First-principles data

Compound  Symmetry  System  Method  Remark  Result
β-Ga2O3  C2/m  As on O's site, threefold (two tetrahedral Ga neighbors) O site, charge +1, no free-carrier scattering, averaged over directions  HSE06 (partly with r2SCAN force constants) + T-matrix and Boltzmann transport  the same calculation in r2SCAN missed its lab check on dopants that give free carriers; the defect's scattering is probably a little low  lattice thermal conductivity at 300 K (1e17 defects/cm³) 16.2 W/(m K); lattice thermal conductivity at 300 K (1e18 defects/cm³) 16.2 W/(m K); lattice thermal conductivity at 300 K (1e19 defects/cm³) 15.6 W/(m K); lattice thermal conductivity at 300 K (1e20 defects/cm³) 12.5 W/(m K); lattice thermal conductivity at 300 K (1e21 defects/cm³) 6.92 W/(m K)
wurtzite GaN  -  Ca replacing Ga (Ca(Ga)), charge -1, no free-carrier scattering, 1e20 defects/cm³, averaged over directions  PBEsol (partly with r2SCAN force constants) + T-matrix and Boltzmann transport  the same calculation in r2SCAN missed its lab check on dopants that give free carriers  lattice thermal conductivity at 300 K (with only the defect's mass change) 180 W/(m K)
rhombohedral zinc indium gallium oxide ZnInGaO4  R3m, #160  La replacing In (La(In)), ordered model, neutral, 1e20 defects/cm³, averaged over directions  HSE06 (partly with r2SCAN force constants) + T-matrix and Boltzmann transport  the same calculation in r2SCAN missed its lab check; the real, disordered material conducts heat much less well  lattice thermal conductivity at 300 K (free paths limited by boundaries to 20 nm) 5.46 W/(m K); lattice thermal conductivity at 300 K (free paths limited by boundaries to 100 nm) 9.47 W/(m K); lattice thermal conductivity at 300 K (free paths limited by boundaries to 1000 nm) 15.7 W/(m K)
zinc-blende GeSi  F-43m, #216  Ge vacancy, ordered model, charge +2, no free-carrier scattering  HSE06 (partly with r2SCAN force constants) + T-matrix and Boltzmann transport  the same calculation in r2SCAN missed its lab check on dopants that give free carriers; from a small supercell, whose images affect the defect strongly; the real, disordered material conducts heat much less well; a lower structure may have been missed; this charge state may not be the stable one; rough, as an atom is too loosely held to be harmonic  lattice thermal conductivity at 300 K (1e17 defects/cm³) 129 W/(m K); lattice thermal conductivity at 300 K (1e18 defects/cm³) 108 W/(m K); lattice thermal conductivity at 300 K (1e19 defects/cm³) 63.2 W/(m K); lattice thermal conductivity at 300 K (1e20 defects/cm³) 22.5 W/(m K)